Computed values

ωB97M-V//r²SCAN+rVV10 gives the reaction O-H* + SiH2(NEt2)2 → O-SiH2(NEt2)* + HNEt2 (first ligand exchange) on Si(100)-(2×1) with one OH and one H per dimer, all OH on the same side of the dimer row (1.18 nm² supercell) (remark: not checked against measurements) an E$_{ads}$ before reaction (negative = bound) of -0.88 eV, a reaction energy after desorption of the gaseous product, relative to the separated reactants of -0.91 eV, a reaction energy at the most stable site found, from separated reactants to separated products of -1.09 eV, an E(adsorbed products) − E(separated reactants), before desorption of -1.45 eV and an E$_{des}$ of the gaseous product of 0.54 eV.